RPBE ΔSCF on r2SCAN+rVV10 geometries run on clean RuAl(110) surface, surface Ru atom (bonded to 6 Al and 4 Ru, and to C of the adsorbate; 0.1 Å above the adsorbate-free surface's top heavy atom; one of 2 alike) beside intact adsorbed thiophene, areal coverage of 1.00 per square nanometer (remark: its lab check passed, but had no case like this; at best metastable, as a reacted form is lower) finished: ΔBE(Ru 3d5/2) vs. the substrate peak = 0.14 eV